Computed values

BaSr2MgTe4 in P2/m was studied in r2SCAN, where its average Mg-site bond length (6 nearest neighbors) equals 3.191 Å.
Within r2SCAN, Sr5MgO6 in C2/m is found to have an average Mg-site bond length (6 nearest neighbors) of 2.361 Å.